Relaxed structures from a DFT study of Pt at the coincidence interface of Rh(111) with O-terminated α-quartz SiO2(0001)

They can include metastable forms and reference structures, such as a clean host or a free molecule. Learned potentials proposed many of the starting structures, and made any amorphous part.

A periodic cell (O48PtRh91Si20), relaxed in r2SCAN with the first 25 atoms held:
160
Lattice="9.4058 2.3273 0 -6.7184 6.982 0 1.2485 0.1723 25.9086" pbc="T T T"
Si 6.759 2.801 22.11
Si -1.368 5.138 22.058
Si 3.538 5.823 22.062
Si 2.086 1.313 22.208
O 3.373 4.377 22.746
O -1.417 3.805 22.944
O 6.399 4.162 22.872
O -1.533 6.417 23.088
O -4.511 6.906 23.083
O 6.554 1.607 23.213
O 1.36 2.375 23.244
O 3.611 6.901 23.314
Rh -2.983 6.443 24.559
Rh 3.714 4.147 24.734
Rh -0.254 1.803 24.829
Rh 5.121 1.808 24.815
Rh 1.062 4.144 24.845
Rh 6.403 4.155 24.824
Rh -0.327 6.392 24.82
Rh 5.032 6.444 24.834
Rh 1.053 8.769 24.837
Rh 3.719 8.832 24.817
Rh 2.431 1.874 24.937
Rh -1.655 4.065 24.865
Rh 2.333 6.461 24.858
Rh 2.506 0.87 1.047
Rh 3.824 3.2 1.036
Rh 6.519 3.21 1.04
Rh -0.22 5.517 1.031
Rh 5.14 5.527 1.048
Rh 1.153 7.865 1.048
Rh -0.193 0.853 1.105
Rh -1.564 3.2 1.105
Rh 1.154 3.206 1.113
Rh -2.923 5.522 1.053
Rh 2.476 5.519 1.113
Rh -1.548 7.835 1.118
Rh 3.842 7.856 1.062
Rh 7.855 2.397 3.245
Rh -4.242 4.743 3.242
Rh -0.205 2.404 3.268
Rh 2.483 2.403 3.26
Rh 5.174 2.4 3.272
Rh -1.561 4.723 3.279
Rh 1.133 4.74 3.271
Rh 3.825 4.727 3.254
Rh 6.513 4.723 3.268
Rh -5.579 7.056 3.261
Rh -2.883 7.055 3.289
Rh -0.21 7.052 3.255
Rh 2.478 7.054 3.292
Rh 1.139 1.63 5.467
Rh 3.821 1.629 5.476
Rh 6.509 1.631 5.461
Rh -2.902 3.95 5.459
Rh -0.208 3.958 5.459
Rh 2.478 3.953 5.461
Rh 5.164 3.954 5.455
Rh 7.856 3.952 5.459
Rh -4.241 6.284 5.467
Rh -1.552 6.278 5.47
Rh 1.143 6.289 5.467
Rh 3.822 6.282 5.467
Rh 2.482 8.612 5.468
Rh -0.194 5.514 7.64
Rh 5.166 5.512 7.636
Rh -0.21 0.858 7.656
Rh 2.463 0.856 7.673
Rh -1.54 3.175 7.659
Rh 1.127 3.187 7.675
Rh 3.81 3.185 7.66
Rh 6.516 3.178 7.665
Rh -2.891 5.498 7.659
Rh 2.472 5.498 7.691
Rh -1.55 7.835 7.661
Rh 1.151 7.835 7.67
Rh 3.814 7.833 7.681
Rh 5.146 2.414 9.798
Rh 3.786 4.717 9.83
Rh 6.486 4.71 9.845
Rh -2.906 7.046 9.807
Rh -0.212 7.055 9.809
Rh 5.178 7.057 9.806
Rh -0.214 2.388 9.869
Rh 2.45 2.389 9.915
Rh 7.834 2.397 9.886
Rh -1.533 4.685 9.852
Rh 1.154 4.73 9.908
Rh -5.582 7.038 9.855
Rh 2.468 7.056 9.932
Rh 3.823 1.587 11.927
Rh -2.865 3.956 11.949
Rh -1.566 6.247 11.902
Rh 1.139 1.544 12.048
Rh 6.463 1.685 11.991
Rh -0.19 3.982 12.04
Rh 5.139 3.965 11.954
Rh 7.808 3.997 12.026
Rh 2.445 8.638 12.04
Rh -4.193 6.29 12.071
Pt 3.807 6.343 12.065
Rh 1.064 6.401 12.072
Rh 2.444 3.971 12.231
O 5.033 1.412 13.72
O 9.824 2.541 13.727
O 3.916 3.714 13.733
O 5.522 5.961 13.681
O 1.116 4.102 13.82
O 7.905 4.335 13.991
O 0.399 6.637 14.137
O -3.684 6.208 14.278
Rh -1.652 6.529 14.346
Si 4.382 2.556 14.755
Si 8.928 3.399 14.801
Si 1.174 5.387 14.838
Si -3.578 4.677 14.861
O 2.649 5.897 15.259
O -1.97 4.725 15.366
O 3.252 1.831 15.644
O 0.627 1.879 15.666
O 5.552 3.11 15.698
O 8.109 2.463 15.859
O 0.455 4.961 16.233
O 5.018 6.532 16.163
Si 1.93 1.581 16.553
Si 3.524 6.088 16.605
Si 6.716 2.542 16.667
Si -1.04 4.688 16.749
O -4.859 7.07 17.183
O -0.419 8.046 17.16
O -1.202 3.238 17.38
O 3.507 4.709 17.434
O 3.002 7.274 17.566
O 1.959 2.601 17.793
O -1.493 5.82 17.813
O 6.769 3.492 17.966
Si 3.759 8.508 18.296
Si -0.948 7.222 18.448
Si 2.63 3.869 18.506
Si 7.354 4.864 18.563
O 9.299 2.341 19.038
O 6.171 5.845 18.994
O 1.435 4.742 19.132
O -2.164 7.981 19.199
O 4.804 7.999 19.411
O 0.262 7.01 19.497
O 3.604 3.4 19.693
O -1.084 2.276 19.827
Si 5.696 6.875 20.141
Si 4.366 2.144 20.347
Si 9.11 3.285 20.336
Si 1.046 5.822 20.266
O 5.827 2.611 20.811
O 1.177 1.282 20.881
O -2.468 5.266 20.877
O 2.358 6.318 21.052
O 4.891 6.016 21.222
O 0.08 5.175 21.364
O 3.568 1.62 21.649
O 8.28 2.639 21.556

A periodic cell (O48PtRh91Si20), relaxed in r2SCAN with the first 25 atoms held:
160
Lattice="9.4058 2.3273 0 -6.7184 6.982 0 1.2485 0.1723 25.9086" pbc="T T T"
Si 6.759 2.801 22.11
Si -1.368 5.138 22.058
Si 3.538 5.823 22.062
Si 2.086 1.313 22.208
O 3.373 4.377 22.746
O -1.417 3.805 22.944
O 6.399 4.162 22.872
O -1.533 6.417 23.088
O -4.511 6.906 23.083
O 6.554 1.607 23.213
O 1.36 2.375 23.244
O 3.611 6.901 23.314
Rh -2.983 6.443 24.559
Rh 3.714 4.147 24.734
Rh -0.254 1.803 24.829
Rh 5.121 1.808 24.815
Rh 1.062 4.144 24.845
Rh 6.403 4.155 24.824
Rh -0.327 6.392 24.82
Rh 5.032 6.444 24.834
Rh 1.053 8.769 24.837
Rh 3.719 8.832 24.817
Rh 2.431 1.874 24.937
Rh -1.655 4.065 24.865
Rh 2.333 6.461 24.858
Rh 2.506 0.871 1.047
Rh 3.823 3.203 1.036
Rh 6.518 3.212 1.04
Rh -0.22 5.518 1.032
Rh 5.14 5.528 1.048
Rh 1.152 7.866 1.048
Rh -0.194 0.854 1.106
Rh -1.564 3.202 1.105
Rh 1.153 3.208 1.113
Rh -2.924 5.525 1.052
Rh 2.476 5.52 1.114
Rh -1.548 7.838 1.118
Rh 3.841 7.858 1.062
Rh 7.854 2.401 3.244
Rh -4.243 4.746 3.241
Rh -0.206 2.408 3.268
Rh 2.483 2.407 3.259
Rh 5.174 2.403 3.275
Rh -1.562 4.727 3.278
Rh 1.132 4.743 3.272
Rh 3.824 4.73 3.256
Rh 6.512 4.727 3.268
Rh -5.58 7.06 3.26
Rh -2.886 7.059 3.287
Rh -0.211 7.054 3.256
Rh 2.478 7.056 3.292
Rh 1.138 1.635 5.465
Rh 3.819 1.631 5.473
Rh 6.508 1.637 5.461
Rh -2.904 3.957 5.458
Rh -0.212 3.964 5.46
Rh 2.477 3.958 5.461
Rh 5.162 3.96 5.457
Rh 7.854 3.958 5.459
Rh -4.243 6.287 5.468
Rh -1.552 6.285 5.465
Rh 1.142 6.293 5.469
Rh 3.82 6.286 5.47
Rh 2.48 8.617 5.467
Rh -0.193 5.519 7.648
Rh 5.16 5.517 7.645
Rh -0.214 0.864 7.655
Rh 2.461 0.863 7.671
Rh -1.545 3.181 7.658
Rh 1.123 3.193 7.669
Rh 3.811 3.19 7.661
Rh 6.513 3.185 7.668
Rh -2.894 5.503 7.657
Rh 2.473 5.507 7.69
Rh -1.554 7.84 7.662
Rh 1.143 7.846 7.657
Rh 3.812 7.839 7.682
Rh 5.15 2.421 9.803
Rh -1.542 4.696 9.847
Rh 6.487 4.714 9.846
Rh -2.909 7.052 9.805
Rh -0.209 7.067 9.809
Rh 5.16 7.064 9.82
Rh -0.22 2.393 9.869
Rh 2.45 2.383 9.895
Rh 7.838 2.397 9.889
Rh 1.137 4.743 9.887
Rh 3.787 4.735 9.854
Rh -5.587 7.045 9.853
Rh 2.476 7.061 9.944
Rh 3.831 1.6 11.929
Rh -2.872 3.971 11.943
Rh -1.568 6.26 11.898
Rh 1.127 1.546 12.044
Rh 6.468 1.69 11.995
Rh -0.225 3.992 12.045
Rh 5.153 3.973 11.97
Rh 7.809 4.008 12.034
Rh 3.864 6.359 12.041
Rh 2.464 8.627 12.039
Pt 2.435 4.03 12.129
Rh -4.197 6.295 12.066
Rh 1.069 6.423 12.077
O 5.438 6.019 13.638
O 5.04 1.415 13.724
O 9.818 2.535 13.727
O 3.96 3.734 13.766
O 1.086 4.09 13.832
O 7.89 4.319 14.004
O 0.389 6.637 14.134
O -3.694 6.23 14.274
Rh -1.66 6.532 14.34
Si 4.401 2.561 14.769
Si 8.928 3.392 14.808
Si -3.609 4.694 14.845
Si 1.153 5.378 14.837
O -1.998 4.718 15.348
O 2.626 5.896 15.259
O 3.265 1.83 15.65
O 0.635 1.875 15.66
O 5.572 3.093 15.724
O 8.128 2.453 15.877
O 4.999 6.531 16.146
O 0.427 4.963 16.233
Si 1.936 1.577 16.55
Si 3.508 6.085 16.599
Si 6.735 2.521 16.686
Si -1.07 4.682 16.736
O -4.857 7.065 17.178
O -0.402 8.021 17.167
O -1.228 3.228 17.361
O 3.499 4.705 17.428
O 2.998 7.271 17.566
O 1.957 2.594 17.793
O -1.52 5.811 17.805
O 6.782 3.467 17.989
Si 3.761 8.504 18.293
Si -0.957 7.205 18.448
Si 2.629 3.863 18.504
Si 7.353 4.854 18.563
O 9.304 2.337 19.039
O 6.167 5.83 18.999
O 1.434 4.731 19.137
O -2.166 7.976 19.197
O 4.809 7.993 19.404
O 0.248 6.989 19.502
O 3.609 3.397 19.687
O -1.07 2.282 19.82
Si 5.698 6.87 20.139
Si 4.367 2.14 20.344
Si 9.113 3.286 20.333
Si 1.045 5.811 20.269
O 5.827 2.606 20.812
O 1.179 1.281 20.881
O -2.462 5.262 20.871
O 2.359 6.315 21.05
O 4.893 6.02 21.226
O 0.086 5.167 21.375
O 3.569 1.62 21.648
O 8.28 2.645 21.554
